Simulation summary

With DFT-PBEsol, we obtain for a neutral H interstitial in LaPdIn4Ga2 (P4/mmm) (32-atom cell) a density of states within about 0.4 eV of the Fermi energy of 0.309 states/eV per atom.
With DFT (LDA), we obtain for a neutral aluminum monovacancy (VAl) in Heusler HfNi2Al (32-atom cell) a density of states within about 0.4 eV of the Fermi energy of 0.645 states/eV per atom.
With DFT-r2SCAN, we obtain for a fluorine atom occupying an oxygen lattice site (FO) (next to 2 Ti and 1 W) in tungsten titanium oxide (WTiO4) (I-4m2) (25% F) a density of states within about 0.4 eV of the Fermi energy of 0.299 states/eV per atom.
With DFT-HSE06, we obtain for the Pt-Pd compound Pt2Pd (I4/mmm) a density of states within about 0.4 eV of the Fermi energy of 1.140 states/eV per atom.
Calculations on the Zr-Au-Bi compound Zr6AuBi2 (P31m) with SG4 yield a density of states within about 0.4 eV of the Fermi energy of 0.752 states/eV per atom.
With BEEF-vdW, we obtain for titanium molybdenum carbide (Ti3MoC3) (Cmcm) a density of states within about 0.4 eV of the Fermi energy of 0.370 states/eV per atom.
With DFT-PBEsol, we obtain for a platinum atom occupying a nickel lattice site (PtNi) in marcasite-type NiSe2 (1 in 8) a density of states within about 0.4 eV of the Fermi energy of 0.637 states/eV per atom.
Calculations on tantalum germanide (Ta2Ge) (I4/mcm) with rVV10 yield a density of states within about 0.4 eV of the Fermi energy of 0.623 states/eV per atom.
Calculations on the Ba-Zn-Sn compound Ba3Zn2Sn2 (C2/m) with DFT-HSE06 yield a density of states within about 0.4 eV of the Fermi energy of 0.461 states/eV per atom.
With vdW-DF-cx, we obtain for a neutral silver monovacancy (VAg) (site 5 of 7) in Ag-Ga-Sn compound Ag14GaSn (Amm2) (32-atom cell) a density of states within about 0.4 eV of the Fermi energy of 0.301 states/eV per atom.
With DFT (LDA), we obtain for the V-Mo compound V5Mo (Cmmm) a density of states within about 0.4 eV of the Fermi energy of 1.387 states/eV per atom.
Calculations on Ge substituting for Rh in VRh (P4/mmm) (1 in 16) with r2SCAN+rVV10+SOC yield a density of states within about 0.4 eV of the Fermi energy of 0.948 states/eV per atom.
With WC, we obtain for the Hf-Ti-V compound HfTiV10 (C2/m) a density of states within about 0.4 eV of the Fermi energy of 1.599 states/eV per atom.
With DFT-HSE06, we obtain for neutral antisite scandium on the iron sublattice (ScFe) in Sc-Mn-Fe compound ScMnFe4 (F-43m) (24-atom cell) a density of states within about 0.4 eV of the Fermi energy of 0.575 states/eV per atom, a spin polarization near E_F of -55.80 %, a net spin magnetic moment per cell of 50.97 Bohr magnetons and a maximum local spin moment of 4.047 Bohr magnetons.
With BEEF-vdW, we obtain for SnGe4Si (Pm) a density of states within about 0.4 eV of the Fermi energy of 0.060 states/eV per atom.
Calculations on a neutral aluminum monovacancy (VAl) in Ba-Al-Sn compound BaAl2Sn2 (I4/mmm) (25-atom cell) with DFT-r2SCAN yield a density of states within about 0.4 eV of the Fermi energy of 0.392 states/eV per atom.